- amorphous InGaZnO4 (cooled at 270 K/ps), O atom (bonded to 4 Zn at 1.87 to 1.94 Å), defect-free, quenched sample 5: HSE06 on r2SCAN geometries (remark: such values missed their lab check; a learned potential made the glass) C_Q (e²qQ/h) of ¹⁷O 0.67 MHz